Computed values

the study of adsorption in HSE06 (starting from r2SCAN's structures) gives the YAl2Si2 (01-11) surface [P-3m1] a H adsorption energy (HSE06) of -0.56 eV.

the study of adsorption in HSE06 (starting from r2SCAN's structures) gives the Cu5S3 (0001) surface [P63/mmc] a H adsorption energy (HSE06) of 0.24 eV.

the study of adsorption in HSE06 (starting from r2SCAN's structures) predicts that the Mg3CdO4 (021) surface [Cmmm] has a H adsorption energy (HSE06) of 0.68 eV.

the study of adsorption in HSE06 (starting from r2SCAN's structures) predicts that the Nb2N3 (001) surface [P-4m2] has a H adsorption energy (HSE06) of -1.27 eV.

the study of adsorption in HSE06 (starting from r2SCAN+rVV10's structures) predicts that the K5PS (10-10) surface [P63/mmc] (remark: at this coverage) has a H adsorption energy (HSE06) of -0.25 eV.

the study of adsorption in HSE06 (starting from r2SCAN's structures) gives the Ti2TaC3 (130) surface [Immm] a H adsorption energy (HSE06) of -0.18 eV.

the study of adsorption in HSE06 (starting from r2SCAN+rVV10's structures) gives the (010) surface of Rb2CoSe2 [Ibam] a H adsorption energy (HSE06) of 1.38 eV.

the study of adsorption in HSE06 (starting from r2SCAN's structures) gives the W3Mo (110) surface [Fm-3m] a H adsorption energy (HSE06) of -0.87 eV.

the study of adsorption in HSE06 (starting from r2SCAN+rVV10's structures) gives the (100) surface of BiIrSe [P213] (remark: at this coverage) a H adsorption energy (HSE06) of -0.57 eV.

the study of adsorption in HSE06 (starting from r2SCAN's structures) gives the W5ReSi12 (100) surface [Cmme] (remark: on one of two sides that nearly tie) a H adsorption energy (HSE06) of -0.67 eV, a Cl adsorption energy (HSE06) of -1.27 eV and a ΔΔE_ads(H − Cl) from HSE06 hybrid DFT of 0.59 eV.

the study of adsorption in HSE06 (starting from r2SCAN's structures) predicts that the (001) surface of Pt12Si5P [P4/mmm] has a H adsorption energy (HSE06) of -0.44 eV, a S adsorption energy (HSE06) of -0.08 eV and a ΔΔE_ads(H − S) from HSE06 hybrid DFT of -0.36 eV.

the study of adsorption in HSE06 (starting from r2SCAN's structures) predicts that the Hf4Si3As5 (001) surface [P-42m] has a H adsorption energy (HSE06) of -0.46 eV, a ΔE_ads(OH) at the HSE06 level of 0.24 eV and a HSE06 adsorption energy difference E_ads(H) − E_ads(OH) of -0.70 eV.

the study of adsorption in HSE06 (starting from r2SCAN's structures) predicts that the VRh2Al4 (001) surface [I4/mmm] has a H adsorption energy (HSE06) of -0.74 eV, a ΔE_ads(CO) at the HSE06 level of -1.59 eV and a HSE06 adsorption energy difference E_ads(H) − E_ads(CO) of 0.85 eV.

the study of adsorption in HSE06 (starting from r2SCAN's structures) gives the Co9Ni2Si26 (0001) surface [P-3m1] a H adsorption energy (HSE06) of -0.65 eV, a S adsorption energy (HSE06) of -0.24 eV and a ΔΔE_ads(H − S) from HSE06 hybrid DFT of -0.41 eV.

the study of adsorption in HSE06 (starting from r2SCAN's structures) gives the (110) surface of Mg4ZnO5 [I4/mmm] (remark: at this coverage) a H adsorption energy (HSE06) of 1.49 eV.

the study of adsorption in HSE06 (starting from r2SCAN's structures) gives the Y13HfGe7Se7 (3-1-24) surface [R3] (remark: on one of two sides that nearly tie) a H adsorption energy (HSE06) of -0.15 eV.

the study of adsorption in HSE06 (starting from r2SCAN's structures) predicts that the Ba2CrS4 (001) surface [Pnma] (slab: large) has a H adsorption energy (HSE06) of -0.12 eV.

the study of adsorption in HSE06 (starting from r2SCAN's structures) predicts that the (001) surface of MnIn2I4 [I-42m] has a H adsorption energy (HSE06) of 1.39 eV.

the study of adsorption in HSE06 (starting from r2SCAN's structures) predicts that the ScNiAs (110) surface [F-43m] has a H adsorption energy (HSE06) of -1.23 eV.

the study of adsorption in HSE06 (starting from r2SCAN's structures) predicts that the Ti8NiIn3B12 (0001) surface [P-3] has a H adsorption energy (HSE06) of -0.71 eV, a ΔE_ads(CO) at the HSE06 level of -1.39 eV and a HSE06 adsorption energy difference E_ads(H) − E_ads(CO) of 0.68 eV.

the study of adsorption in HSE06 (starting from r2SCAN+rVV10's structures) predicts that the Zr6SiBr12 (10-11) surface [R-3] has a H adsorption energy (HSE06) of -0.56 eV.

the study of adsorption in HSE06 (starting from r2SCAN's structures) predicts that the Ni3In2Sb (021) surface [Cmcm] has a H adsorption energy (HSE06) of -0.41 eV, a S adsorption energy (HSE06) of -0.89 eV and a ΔΔE_ads(H − S) from HSE06 hybrid DFT of 0.48 eV.

the study of adsorption in HSE06 (starting from r2SCAN's structures) gives the ScNiBC (111) surface [P4/nmm] a H adsorption energy (HSE06) of -0.85 eV, a ΔE_ads(CO) at the HSE06 level of -1.64 eV and a HSE06 adsorption energy difference E_ads(H) − E_ads(CO) of 0.79 eV.

the study of adsorption in HSE06 (starting from r2SCAN's structures) gives the SrCaZn2O4 (101) surface [P21/m] a H adsorption energy (HSE06) of 0.33 eV.

the study of adsorption in HSE06 (starting from r2SCAN's structures) gives the tetragonal tungsten disilicide (110) surface [I4/mmm] a H adsorption energy (HSE06) of -0.36 eV, a Cl adsorption energy (HSE06) of -1.23 eV and a ΔΔE_ads(H − Cl) from HSE06 hybrid DFT of 0.87 eV.

the study of adsorption in HSE06 (starting from r2SCAN's structures) predicts that the (010) surface of VRh6Zn5 [Cmmm] has a H adsorption energy (HSE06) of -0.63 eV, a ΔE_ads(CO) at the HSE06 level of -1.88 eV and a HSE06 adsorption energy difference E_ads(H) − E_ads(CO) of 1.25 eV.

the study of adsorption in HSE06 (starting from r2SCAN's structures) predicts that the Pt14PTe13 (0001) surface [R3] has a H adsorption energy (HSE06) of -0.38 eV, a ΔE_ads(CO) at the HSE06 level of -0.07 eV and a HSE06 adsorption energy difference E_ads(H) − E_ads(CO) of -0.31 eV.

the study of adsorption in HSE06 (starting from r2SCAN's structures) gives the Hf2TaMoC4 (01-18) surface [R-3m] a H adsorption energy (HSE06) of -0.31 eV, a N adsorption energy (HSE06) of -0.43 eV and a ΔΔE_ads(H − N) from HSE06 hybrid DFT of 0.12 eV.

the study of adsorption in HSE06 (starting from r2SCAN's structures) predicts that the BeZn2Si3As6 (010) surface [Pna21] has a H adsorption energy (HSE06) of -0.04 eV.

the study of adsorption in HSE06 (starting from r2SCAN+rVV10's structures) predicts that the KPtVS4 (001) surface [P42/mnm] (slab: large) has a H adsorption energy (HSE06) of 0.30 eV.

the study of adsorption in HSE06 (starting from r2SCAN's structures) predicts that the Cu7Ge (0001) surface [P-6m2] has a H adsorption energy (HSE06) of -0.38 eV, a S adsorption energy (HSE06) of -0.98 eV and a ΔΔE_ads(H − S) from HSE06 hybrid DFT of 0.60 eV.

the study of adsorption in HSE06 (starting from r2SCAN's structures) predicts that the ScHf5C6 (131) surface [C2/m] has a H adsorption energy (HSE06) of -1.30 eV.